Computed values

Q: What does r2SCAN+rVV10 with HSE06 band edges give for HoMg (110) on SiGe (110) (remark: this method failed a lab check: a barrier's change between two metals on one substrate; 4f levels left out)?
A: The φBn is 0.567 eV and the φBp is 0.441 eV.

Task: estimate the r2SCAN+rVV10 with HSE06 band edges result for W2C (010) on Si2N2O (110) (remark: this method failed a lab check: a barrier's change between two metals on one substrate).
Answer: φBn 3.69 eV and φBp 2.96 eV

Task: estimate the r2SCAN+rVV10 with HSE06 band edges result for Zr (10-10) on AlF3 (01-12) (remark: this method failed a lab check: a barrier's change between two metals on one substrate).
Answer: φBn 1.85 eV and φBp 8.89 eV

Q: What does r2SCAN with HSE06 band edges give for AlGaAs2 (001) covered by CoSi2 (remark: this method failed a lab check: a barrier's change between two contacts on one III–V crystal; this method failed a lab check: a barrier's change between two nitrides or other such compounds on Si or Ge)?
A: The φBn is 1.00 eV and the φBp is 0.735 eV.

Task: estimate the r2SCAN+rVV10 with HSE06 band edges result for the Al2O3 (100) (β-gallia type)/Ir (111) interface.
Answer: φBn 3.44 eV

Q: What does r2SCAN+rVV10 with HSE06 band edges give for LaS (100) on Ca4Bi2O (001) (remark: this method failed a lab check: a barrier's change between two metals on one substrate)?
A: The φBn is 0.130 eV and the φBp is 0.793 eV.

Task: estimate the r2SCAN+rVV10 with HSE06 band edges result for Bi (0001) on KSmS2 (10-11) (remark: this method failed a lab check: a barrier's change between two metals on one substrate; 4f levels left out).
Answer: φBn 1.13 eV and φBp 1.96 eV

Q: What does r2SCAN+rVV10 with HSE06 band edges give for Fm-3m Al(110) on Fm-3m Li2Se(110), fit 3 (remark: this method failed a lab check: a barrier's change between two metals on one substrate)?
A: The φBn is 1.15 eV and the φBp is 2.52 eV.

Q: What does r2SCAN+rVV10 with HSE06 band edges give for Pm-3n Nb3Te(110) on F-43m ScNiSb(110) (remark: this method failed a lab check: a barrier's change between two metals on one substrate)?
A: The φBn is 0.283 eV and the φBp is 0.0775 eV.

Task: estimate the r2SCAN with HSE06 band edges result for ZnS (001) covered by Ag (remark: this method failed a lab check: a barrier's change between two contacts on one III–V crystal; this method failed a lab check: a barrier's change between two nitrides or other such compounds on Si or Ge).
Answer: φBn 1.89 eV and φBp 1.47 eV
Measurements on Ag on ZnS find a Schottky barrier for electrons of 1.65 eV (300 K, vacuum cleaved, photoresponse).

Q: What does r2SCAN+rVV10 with HSE06 band edges give for MnPt (110) on YCuS2 (100), lattice match 3 (remark: this method failed a lab check: a barrier's change between two metals on one substrate)?
A: The φBn is 0.981 eV and the φBp is 1.67 eV.

Q: What does r2SCAN+rVV10 with HSE06 band edges give for AuSn4 (010) on BaSe (100) (remark: this method failed a lab check: a barrier's change between two metals on one substrate)?
A: The φBn is 1.55 eV and the φBp is 1.12 eV.

Task: estimate the r2SCAN+rVV10 with HSE06 band edges result for Ni3P (100) on TiO2 (100) [P42/mnm], lattice match 2 (remark: this method failed a lab check: a barrier's change between two metals on one substrate).
Answer: φBn 0.471 eV and φBp 2.90 eV

Q: What does r2SCAN+rVV10 with HSE06 band edges give for Pm-3m LaPb3(110) on P21/c La2SiO5(100) (remark: this method failed a lab check: a barrier's change between two metals on one substrate)?
A: The φBn is 1.56 eV and the φBp is 4.68 eV.

Q: What does r2SCAN+rVV10 with HSE06 band edges give for NbSe3 (001) on SiO2 (001) [I-42d] (remark: this method failed a lab check: a barrier's change between two metals on one substrate)?
A: The φBn is 3.29 eV and the φBp is 4.54 eV.

Task: estimate the r2SCAN with hybrid band edges result for SiO1.22N0.52 on a GaN substrate (remark: a learned potential made the glass; this method failed a lab check: barrier for electrons).
Answer: electron injection barrier 3.23 eV

Q: What does r2SCAN+rVV10 with HSE06 band edges give for YbPd (110) on Ge (110) (remark: this method failed a lab check: a barrier's change between two metals on one substrate)?
A: The φBn is 0.702 eV and the φBp is -0.0311 eV.

Q: What does r2SCAN+rVV10 with HSE06 band edges give for P42/mnm RuO2(110) on Pm-3m SrTiO3(100), fit 2 (remark: this method failed a lab check: a barrier's change between two metals on one substrate)?
A: The φBn is 1.48 eV and the φBp is 1.85 eV.

Q: What does r2SCAN+rVV10 with HSE06 band edges give for Ta (110) on ZnSe (110) (remark: this method failed a lab check: a barrier's change between two metals on one substrate)?
A: The φBn is 0.363 eV and the φBp is 1.98 eV.

Task: estimate the r2SCAN+rVV10 with HSE06 band edges result for Zr (0001) on BaSnF6 (01-12) (remark: this method failed a lab check: a barrier's change between two metals on one substrate).
Answer: φBn 0.392 eV and φBp 7.36 eV

Task: estimate the r2SCAN+rVV10 with HSE06 band edges result for the Sr-ended orthorhombic perovskite-structured SrHfO3 (010)/Pt (111) interface.
Answer: φBn 3.34 eV

Q: What does r2SCAN+rVV10 with HSE06 band edges give for the SiO2 (001) (α-cristobalite type)/Ni (111) interface?
A: The φBn is 3.40 eV.
When Ni on SiO2 (amorphous) is measured, the Schottky barrier for electrons is 3.7 eV (film, photoresponse).

Q: What does r2SCAN with HSE06 band edges give for InGaP2 (110) covered by Tm (remark: this method failed a lab check: a barrier's change between two contacts on one III–V crystal; this method failed a lab check: a barrier's change between two nitrides or other such compounds on Si or Ge; 4f levels left out)?
A: The φBn is 0.697 eV and the φBp is 1.04 eV.

Task: estimate the r2SCAN+rVV10 with HSE06 band edges result for TiN (100) on CaSe (100) (remark: this method failed a lab check: a barrier's change between two metals on one substrate).
Answer: φBn 0.216 eV and φBp 2.63 eV

Q: What does r2SCAN+rVV10 with HSE06 band edges give for Pd (100) on cubic La2O3 (110) (remark: this method failed a lab check: a barrier's change between two metals on one substrate)?
A: The φBn is 2.50 eV and the φBp is 2.41 eV.

Q: What does r2SCAN with HSE06 band edges give for Ir on GaP(110) (remark: this method failed a lab check: a barrier's change between two contacts on one III–V crystal; this method failed a lab check: a barrier's change between two nitrides or other such compounds on Si or Ge)?
A: The φBn is 1.24 eV and the φBp is 0.997 eV.

Q: What does r2SCAN+rVV10 with HSE06 band edges give for NbSe2 (0001) on Ge2As2Te5 (0001) (remark: this method failed a lab check: a barrier's change between two metals on one substrate)?
A: The φBn is 0.455 eV and the φBp is -0.00376 eV.

Q: What does r2SCAN+rVV10 with HSE06 band edges give for TaN (110)/monolayer ZrS3 (remark: the sheet didn't stay whole; this method failed a lab check: a barrier's change between two contacts, against spectra)?
A: The φBn is -0.426 eV and the φBp is 2.45 eV.

Task: estimate the r2SCAN+rVV10 with HSE06 band edges result for Sn(100) on SrO(001) (rock salt structure).
Answer: φBn 1.91 eV

Task: estimate the r2SCAN+rVV10 with HSE06 band edges result for Ni3Se2 (01-12) on Sc2Te3 (001) (remark: this method failed a lab check: a barrier's change between two metals on one substrate).
Answer: φBn 0.313 eV and φBp 0.0157 eV

Task: estimate the r2SCAN+rVV10 with HSE06 band edges result for Fm-3m YSb(100) on Pnma GeSe(100) (remark: this method failed a lab check: a barrier's change between two metals on one substrate).
Answer: φBn 0.816 eV and φBp 0.516 eV

Q: What does r2SCAN+rVV10 with HSE06 band edges give for P4/mmm TiAl(110) on Pbam PbZrO3(001), fit 2 (remark: this method failed a lab check: a barrier's change between two metals on one substrate)?
A: The φBn is 0.279 eV and the φBp is 3.25 eV.